According to r²SCAN+rVV10, Mo2ThInN5 [R3] has a total magnetic moment per atom of 0.00 μB per atom. According to r²SCAN+rVV10, Ti2Te3 [Pbcn] has a total magnetic moment per atom of 0.40 μB per atom. According to r2SCAN, PbLa5Si2O [P4/ncc] has a total magnetic moment per atom of 0.00 μB per atom. At the r2SCAN level, CuZr2N3 [P21/m] shows a total magnetic moment per atom of 0.00 μB per atom. According to r2SCAN, GaB [P1] has a total magnetic moment per atom of 0.00 μB per atom. At the r2SCAN level, InNiGe [R-3m] shows a total magnetic moment per atom of 0.00 μB per atom. At the r²SCAN+rVV10 level, Mn2CrSbS6 [C2/c] (remark: the magnetic order is undecided) shows a total magnetic moment per atom of 0.70 μB per atom. According to r2SCAN, CaC2-type barium dioxide has a total magnetic moment per atom of 0.00 μB per atom. At the r²SCAN+rVV10 level, Co3AsP [P1] shows a total magnetic moment per atom of 0.00 μB per atom. At the r2SCAN level, Zn2Ru4Fe2Mo2TiSb [I4/mmm] shows a total magnetic moment per atom of 0.00 μB per atom. According to r²SCAN+rVV10, As2TeS2 [Pnma] has a total magnetic moment per atom of 0.00 μB per atom. At the r²SCAN+U level, Mn2CaF6 [Immm] shows a total magnetic moment per atom of 0.00 μB per atom.